Calculated properties

Calculations on the neutral gallium vacancy in Hf₃GaN in #63 (30-atom host supercell) with hybrid DFT (HSE06) yield a DOS within ~0.4 eV of E_F of 0.427 states/eV per atom.

Calculations on Ir5Pt in P4/mmm with DFT (r2SCAN) yield a V/N of 14.4 Å³ per atom.